Computed values

Y4MgAg [P4/mmm]
functional: LDA
atomic volume: 25.9 Å3/atom

NiAs-type ScTe, under biaxial strain of +2% in the (11-20) plane
functional: TPSS
average DOS within approximately ±0.2 eV of the Fermi level: 0.850 states/eV per atom
avg. Fermi velocity vF: 2.909 10⁵ m/s

CsInW2O8 [P-3m1, trigonal]
functional: r²SCAN
remark: without LO-TO splitting
ω_max(Γ): 1018 1/cm

NiPt3Co4 [C222, orthorhombic]
functional: PET-OMat-S (machine-learned potential)
remark: without LO-TO splitting
ω_max(Γ): 233 1/cm